TlCuO (P21/m) by hybrid DFT (HSE06) → net magnetization 0.00 μB per atom
Ba<sub>3</sub>SiO (#194) by hybrid DFT (HSE06) → net magnetization 0.00 μB per atom
CuTe (#216) by DFT (r2SCAN) → net magnetization 0.00 μB per atom
YCoH<sub>3</sub> (#221) by DFT (r2SCAN) → net magnetization 0.00 μB per atom
Lu<sub>2</sub>PdPt (#225) by DFT (r2SCAN) → net magnetization 0.00 μB per atom
CrOBr<sub>2</sub> (#12) by r²SCAN+rVV10 (remark: the magnetic order is undecided) → net magnetization 0.00 μB per atom
MnGeAs2 (I-42d) by DFT (r2SCAN) → net magnetization 0.00 μB per atom
Ga<sub>4</sub>Al<sub>6</sub>Sn (#71) by DFT (r2SCAN) → net magnetization 0.00 μB per atom
Li6AlCrO4F4 (R3m) by r²SCAN+U (remark: the magnetic order is undecided) → net magnetization 0.00 μB per atom
CsAl2OF5 (Imma) by hybrid DFT (HSE06) → net magnetization 0.00 μB per atom
Ag<sub>3</sub>PbSeI<sub>3</sub> (#160) by DFT (r2SCAN) → net magnetization 0.00 μB per atom
BaCuBiAs (#139) by r²SCAN+rVV10 → net magnetization 0.00 μB per atom
PbThTe (P4/nmm) by r²SCAN+rVV10 → net magnetization 0.00 μB per atom
LiCaCd (#63) by DFT (r2SCAN) → net magnetization 0.00 μB per atom
Tc4RuB2 (C2/c) by DFT (r2SCAN) → net magnetization 0.00 μB per atom
Sc2AlO3(BO3) (C2/m) by DFT-PBEsol → net magnetization 0.00 μB per atom